DFT results

| Crystal | Space group | System | Method | Remark | Result |
|---|---|---|---|---|---|
| wurtzite zinc monosulfide | P63mc | biaxially strained by +2% in the (0001) plane | r2SCAN | - | elastic strain energy 7.108 meV/atom; avg. in-plane stress (+ = tension) 3.025 GPa |
| W4S5Se3 | Cm | +1% biaxial strain in the (100) plane | PBE+D3(BJ) | - | elastic strain energy 2.937 meV/atom; avg. in-plane stress (+ = tension) 2.644 GPa |
| NaH4N3C3O4 | P-1 | -2% uniaxial strain parallel to [001] | PET-MAD-S 1.6+D3(BJ) (machine-learned potential) | - | elastic strain energy 0.972 meV/atom; stress along the uniaxial loading direction (positive for tension) -1.645 GPa |
| Mg2AgSn2 | I41/amd | +2.25% biaxial strain in the (100) plane | SevenNet-l3i5 (machine-learned potential) | - | elastic strain energy 3.588 meV/atom; avg. in-plane stress (+ = tension) 1.053 GPa |
| CeLaSb2Te2 | P4mm | -1.5% uniaxial strain along [100], other dimensions held | PET-OMat-S (machine-learned potential) | - | elastic strain energy 2.092 meV/atom; stress along the uniaxial loading direction (positive for tension) -1.498 GPa |
| CaMnO2 | C2/m | -0.8% biaxial strain in the (001) plane | rigid-ion Morse (force field) | - | elastic strain energy 1.029 meV/atom; avg. in-plane stress (+ = tension) -1.701 GPa |
| Mn2CoNi | Pmmm | -1.5% biaxial strain in the (001) plane, other dimensions held | PBEsol | doubtful | elastic strain energy 8.242 meV/atom |
| ordered Al0.5Ga0.5P | P3m1 | biaxially strained by -1% in the (0001) plane | PET-MAD-S 1.6 (machine-learned potential) | - | elastic strain energy 2.469 meV/atom; avg. in-plane stress (+ = tension) -1.966 GPa |
| AlGaNP | P3m1 | biaxially strained by -1% in the (0001) plane | PBEsol | - | elastic strain energy 2.521 meV/atom; avg. in-plane stress (+ = tension) -2.662 GPa |
| Cd3PSb | Pmm2 | biaxially strained by -1% in the (001) plane | PET-OMat-S (machine-learned potential) | - | elastic strain energy 1.096 meV/atom; avg. in-plane stress (+ = tension) -0.634 GPa |
| L12-ordered PtFe3 | - | +1% uniaxial strain parallel to [001] | MEAM (force field) | - | elastic strain energy 0.322 meV/atom; stress along the uniaxial loading direction (positive for tension) 0.841 GPa |
| ordered BaZr0.5Ti0.5O3 | Amm2 | biaxially strained by +3% in the (001) plane | rigid-ion Morse (force field) | doubtful | elastic strain energy 24.27 meV/atom; avg. in-plane stress (+ = tension) 8.959 GPa |
| MoW2S3Se3 | - | 2D form, in-plane uniaxial ε = +1.2%, ⊥ shortest lattice translation | GFN1-xTB (tight binding) | - | elastic strain energy 1.322 meV/atom; in-plane uniaxial stress (+ tensile, − compressive) 1.130 N/m |
| In4Ga2PAs5 | C2 | +1.5% biaxial strain in the (001) plane | SevenNet-0 (machine-learned potential) | - | elastic strain energy 2.477 meV/atom; avg. in-plane stress (+ = tension) 0.966 GPa |
| Ti3GeO8 | Pm | +2% uniaxial strain parallel to [010] | PET-OMAD-S (machine-learned potential) | - | elastic strain energy 2.913 meV/atom; stress along the uniaxial loading direction (positive for tension) 2.964 GPa |
| rock-salt thallium monobromide | Fm-3m | +2.4% uniaxial strain parallel to [001] | PBEsol | - | elastic strain energy 2.532 meV/atom; stress along the uniaxial loading direction (positive for tension) 0.935 GPa |